Simulation summary

- AlN, Al on the N site, charge +1, spin 3/2, about C3v symmetry, nucleus: Al with 4 N at 1.88 to 2.12 Å and 4 Al at 2.39 to 2.61 Å, 2.39 Å from the atom with the most spin: PBEsol on HSE06 geometries quadrupole coupling eQVzz/h of ²⁷Al 8.47 MHz, net spin on the atom (in its Voronoi cell) 0.126 electrons
- θ-Al2O3 (#12), N dopant on an O site, charge 0, spin 1/2, on the O site with 3 Al at a mean 1.79 Å, about Cs symmetry, nucleus: Al with 3 O at 1.75 to 1.79 Å and 1 N at 1.82 Å, 1.82 Å from the atom with the most spin, mean of 2 alike: PBEsol on HSE06 geometries quadrupole coupling eQVzz/h of ²⁷Al 5.74 MHz, net spin on the atom (in its Voronoi cell) 0.005 electrons